{"formula": "Hf2SSeTe2", "sg": "P3m1", "case": "P3m1 order with 10% unlike pairs", "xc": "optB88-vdW", "remark": "doubtful: it includes the strain energy of another functional's geometry", "energy relative to the P3m1 order with 20% unlike pairs [meV/atom]": 2.842}